Crystal & Case & Theory & Remark & Result \\
\hline
isolated slab with 6 metal-atom layers built from bulk ferroelectric Pca21 ZrO2 in the (001) orientation & polar c direction, each 53 Å² 1×2 cell carrying 2 OH⁻ on its positive polar surface and as many H⁺ on its negative one, with 1 Ge in place of Zr in the outermost cation plane on the positive side & r2SCAN on r2SCAN+rVV10 geometries & not checked against measurements & Ge doping energy ΔE with uptake of GeO2 (rutile) and release of ZrO2 (monoclinic) -0.389 eV per Ge \\
a free-standing (-111) film of 6 cation layers cut from monoclinic (P21/c) Hf0.5Zr0.5O2 & Hf and Zr in alternate planes, bare, doped with 1 Ge for Hf per 44 Å² cell, dopants in the middle layers & LDA on r2SCAN+rVV10 geometries & not checked against measurements & Ge doping energy ΔE with uptake of GeO2 (rutile) and release of HfO2 (monoclinic) 1.083 eV per Ge; magnitude of the change in the vacuum-level step ΔE_vac due to doping 0.03 eV \\